Computed values

Formula, System, Method, Remark, Molecular ΔE_ads (negative for binding) [eV]
amorphous SiO₂ film surface with an areal OH density of 4.1/nm², "(cyclopentadienyl)tris(dimethylamido)hafnium adsorbed on a full inhibitor layer of methanesulfonic acid (bound by MeSO3H + OH* → CH3SO3* + H2O; 3.4 per nm²), less one molecule per cell,, 1.45 nm² cell", rev-vdW-DF2//r2SCAN+rVV10, not checked against measurements; one patch of a glass that a learned potential made; the slab has a lower form, -0.69